First-principles data

- La4Ir2Ge (I-42d): DFT-r2SCAN ε2 at 0.5 eV excluding the intraband (Drude) term 61, ε2 at 0.75 eV excluding the intraband (Drude) term 28, ε2 at 1 eV excluding the intraband (Drude) term 24, ε2 at 1.25 eV excluding the intraband (Drude) term 25, ε2 at 1.5 eV excluding the intraband (Drude) term 25, ε2 at 2 eV excluding the intraband (Drude) term 23
- Cu6TiTaS8 (P-4m2, No. 115): DFT-r2SCAN ε2 at 0.5 eV excluding the intraband (Drude) term 2.0, ε2 at 0.75 eV excluding the intraband (Drude) term 0.34, ε2 at 1 eV excluding the intraband (Drude) term 0.47, ε2 at 1.25 eV excluding the intraband (Drude) term 1.6, ε2 at 1.5 eV excluding the intraband (Drude) term 0.45, ε2 at 2 eV excluding the intraband (Drude) term 0.90
- ScPdZn11 (C2/m, No. 12): DFT-r2SCAN ε2 at 0.5 eV excluding the intraband (Drude) term 108, ε2 at 0.75 eV excluding the intraband (Drude) term 61, ε2 at 1 eV excluding the intraband (Drude) term 41, ε2 at 1.25 eV excluding the intraband (Drude) term 30, ε2 at 1.5 eV excluding the intraband (Drude) term 24, ε2 at 2 eV excluding the intraband (Drude) term 19
- Y2CuAu4Al3 (P-4m2, No. 115): DFT-r2SCAN ε2 at 3 eV excluding the intraband (Drude) term 9.0, ε2 at 5 eV excluding the intraband (Drude) term 7.2
- Ti5GaSb2 (I4/mcm, No. 140): DFT-r2SCAN ε2 at 3 eV excluding the intraband (Drude) term 14, ε2 at 5 eV excluding the intraband (Drude) term 9.5
- La6Ge3SeS2 (C2/m, No. 12): r2SCAN+rVV10 ε2 at 0.5 eV excluding the intraband (Drude) term 21, ε2 at 0.75 eV excluding the intraband (Drude) term 17, ε2 at 1 eV excluding the intraband (Drude) term 14, ε2 at 1.25 eV excluding the intraband (Drude) term 12, ε2 at 1.5 eV excluding the intraband (Drude) term 12, ε2 at 2 eV excluding the intraband (Drude) term 7.8
- Bi3AsSe2 (C2/c, No. 15): r2SCAN+rVV10 ε2 at 0.5 eV excluding the intraband (Drude) term 106, ε2 at 0.75 eV excluding the intraband (Drude) term 50, ε2 at 1 eV excluding the intraband (Drude) term 24, ε2 at 1.25 eV excluding the intraband (Drude) term 14, ε2 at 1.5 eV excluding the intraband (Drude) term 24, ε2 at 2 eV excluding the intraband (Drude) term 39
- Ac3Al4Sn2 (C2/m): DFT-r2SCAN ε2 at 0.5 eV excluding the intraband (Drude) term 13, ε2 at 0.75 eV excluding the intraband (Drude) term 17, ε2 at 1 eV excluding the intraband (Drude) term 26, ε2 at 1.25 eV excluding the intraband (Drude) term 35, ε2 at 1.5 eV excluding the intraband (Drude) term 30, ε2 at 2 eV excluding the intraband (Drude) term 17